Calculated properties

CrRuFeGe in R3m, neutral Ge vacancy, 32-atom cell, from the pure elements | BEEF-vdW (remark: doubtful: it includes the strain energy of another functional's geometry) | formation energy: 0.15 eV
Sc₂NS in P6₃/mmc, No. 194, neutral N monovacancy, 32-atom cell, from the pure elements | HSE (remark: doubtful: it includes the strain energy of another functional's geometry) | formation energy: 4.62 eV